Computed values

At the r2SCAN level, Nb4SiSeS3 in I4/mcm shows a density of 3.26 g/cm^3, a signed distance to the hull of all other phases (positive above) of 84 meV atom⁻¹, a cohesive energy of 5.69 eV/atom and a density of states at the Fermi energy of 0.10 per eV per atom. According to r2SCAN+rVV10, YRu3O9 in Cmc21 has a density of 5.54 g/cm^3, a signed distance to the hull of all other phases (positive above) of 68 meV atom⁻¹ and a cohesive energy of 5.45 eV/atom. At the r2SCAN level, PrCoGe2 in Cmcm shows a density of 7.61 g/cm^3, a signed distance to the hull of all other phases (positive above) of -18 meV atom⁻¹ and a density of states at the Fermi energy of 0.37 per eV per atom. According to r2SCAN, CaTi6C3O6 in P-31m has a density of 4.07 g/cm^3, a signed distance to the hull of all other phases (positive above) of 46 meV atom⁻¹, a cohesive energy of 6.80 eV/atom and a density of states at the Fermi energy of 0.22 per eV per atom. At the r2SCAN level, Li6SrHf2Zr2N8 in R-3m shows a density of 6.25 g/cm^3, a signed distance to the hull of all other phases (positive above) of 7 meV atom⁻¹ and a cohesive energy of 5.27 eV/atom. At the r2SCAN level, YO (yttrium monoxide) in R-3m shows a density of 4.82 g/cm^3, a signed distance to the hull of all other phases (positive above) of 88 meV atom⁻¹, a cohesive energy of 6.62 eV/atom and a density of states at the Fermi energy of 0.18 per eV per atom. As measured, AlWO4 (C2/m) has a density of 7.69 g/cm³ (single crystal). At the r2SCAN+U level, AlWO4 in P2_1/c shows a density of 7.56 g/cm^3. According to r2SCAN, La2HfN3 in P4/nmm has a density of 7.99 g/cm^3, a signed distance to the hull of all other phases (positive above) of 51 meV atom⁻¹, a cohesive energy of 6.41 eV/atom and a density of states at the Fermi energy of 0.23 per eV per atom. According to r2SCAN+rVV10, Sr3PbSe4 in I-43m has a density of 5.40 g/cm^3, a signed distance to the hull of all other phases (positive above) of 10 meV atom⁻¹ and a cohesive energy of 4.41 eV/atom. At the r2SCAN level, Fe2Co3Si in P-3m1 shows a density of 7.85 g/cm^3, a signed distance to the hull of all other phases (positive above) of 15 meV atom⁻¹, a cohesive energy of 5.03 eV/atom and a density of states at the Fermi energy of 0.22 per eV per atom. At the r2SCAN+rVV10 level, CsTa8Te12 in P-1 shows a density of 6.95 g/cm^3, a signed distance to the hull of all other phases (positive above) of 25 meV atom⁻¹, a cohesive energy of 5.11 eV/atom and a density of states at the Fermi energy of 0.28 per eV per atom. According to r2SCAN+U, BeV2O4 in P2_1/c has a density of 4.40 g/cm^3 and a signed distance to the hull of all other phases (positive above) of 6 meV atom⁻¹. At the r2SCAN level, Ta6Au3N2 in C2/m shows a density of 16.68 g/cm^3, a signed distance to the hull of all other phases (positive above) of 69 meV atom⁻¹, a cohesive energy of 6.64 eV/atom and a density of states at the Fermi energy of 0.62 per eV per atom. According to r2SCAN, Sc2Zr3HgB8Bi in P3m1 has a density of 7.31 g/cm^3, a cohesive energy of 6.01 eV/atom and a density of states at the Fermi energy of 0.197 per eV per atom. At the r2SCAN+rVV10 level, Mg4Se3Cl2 in Fdd2 shows a density of 3.52 g/cm^3, a signed distance to the hull of all other phases (positive above) of 17 meV atom⁻¹ and a cohesive energy of 3.71 eV/atom. According to r2SCAN, BaIr2GeSi in P4/nmm has a density of 9.90 g/cm^3, a signed distance to the hull of all other phases (positive above) of 32 meV atom⁻¹, a cohesive energy of 5.76 eV/atom and a density of states at the Fermi energy of 0.21 per eV per atom. At the r2SCAN+rVV10 level, Cd3TeS2 in P3m1 shows a density of 5.23 g/cm^3, a signed distance to the hull of all other phases (positive above) of 47 meV atom⁻¹ and a cohesive energy of 2.74 eV/atom. According to r2SCAN+rVV10, TlLaO2 in R-3m has a density of 8.22 g/cm^3, a signed distance to the hull of all other phases (positive above) of 116 meV atom⁻¹ and a cohesive energy of 5.55 eV/atom. According to r2SCAN, Na2Mg5HfTa4Ru4 in P4mm has a density of 7.78 g/cm^3, a signed distance to the hull of all other phases (positive above) of 47 meV atom⁻¹, a cohesive energy of 4.89 eV/atom and a density of states at the Fermi energy of 0.43 per eV per atom. At the r2SCAN level, Ba2Ti3TaAs4O2 in Pmmm shows a density of 6.30 g/cm^3, a signed distance to the hull of all other phases (positive above) of 58 meV atom⁻¹, a cohesive energy of 5.29 eV/atom and a density of states at the Fermi energy of 0.31 per eV per atom. According to PBEsol, Ta5CuAu4 in Cmmm has a density of 17.45 g/cm^3, a signed distance to the hull of all other phases (positive above) of 108 meV atom⁻¹ and a density of states at the Fermi energy of 0.64 per eV per atom. At the r2SCAN level, Fe2GaB2 in Cmmm shows a density of 7.38 g/cm^3, a signed distance to the hull of all other phases (positive above) of 77 meV atom⁻¹, a cohesive energy of 5.04 eV/atom and a density of states at the Fermi energy of 0.17 per eV per atom. According to r2SCAN, Hf12TlInGe4C6 in P-6 has a density of 11.87 g/cm^3, a signed distance to the hull of all other phases (positive above) of 57 meV atom⁻¹, a cohesive energy of 6.75 eV/atom and a density of states at the Fermi energy of 0.37 per eV per atom. At the r2SCAN+U level, LiCuO2 in C2/c shows a density of 4.67 g/cm^3 and a signed distance to the hull of all other phases (positive above) of 25 meV atom⁻¹. According to r2SCAN, ordered PtSn0.75Ge0.25 in P6_3/mmc has a density of 12.77 g/cm^3, a signed distance to the hull of all other phases (positive above) of 45 meV atom⁻¹ and a density of states at the Fermi energy of 0.28 per eV per atom. According to r2SCAN, CaMgIrCu3 in R3m has a density of 7.93 g/cm^3, a signed distance to the hull of all other phases (positive above) of 3 meV atom⁻¹, a cohesive energy of 4.01 eV/atom and a density of states at the Fermi energy of 0.36 per eV per atom. According to r2SCAN, CrBe31C16 in I-43m has a density of 2.61 g/cm^3, a signed distance to the hull of all other phases (positive above) of 76 meV atom⁻¹, a cohesive energy of 5.27 eV/atom and a density of states at the Fermi energy of 0.14 per eV per atom. As measured, CuReO4 (phase not stated) has a density of 5.7 g/cm³. At the r2SCAN+U level, CuReO4 in Cmcm shows a density of 6.20 g/cm^3 and a signed distance to the hull of all other phases (positive above) of 10 meV atom⁻¹. According to r2SCAN, Ti8C2N in C2/m has a density of 4.58 g/cm^3, a signed distance to the hull of all other phases (positive above) of 93 meV atom⁻¹, a cohesive energy of 5.93 eV/atom and a density of states at the Fermi energy of 0.65 per eV per atom. At the r2SCAN+U level, Ga2MoO6 in P42/mnm shows a density of 5.93 g/cm^3 and a signed distance to the hull of all other phases (positive above) of 63 meV atom⁻¹. At the r2SCAN+rVV10 level, CdSb2 in I4_122 shows a density of 6.26 g/cm^3, a signed distance to the hull of all other phases (positive above) of 20 meV atom⁻¹ and a cohesive energy of 2.32 eV/atom. At the r2SCAN level, ordered CuAuTe2.5Se0.5 in Pmmn shows a density of 7.85 g/cm^3, a cohesive energy of 2.85 eV/atom and a density of states at the Fermi energy of 0.57 per eV per atom.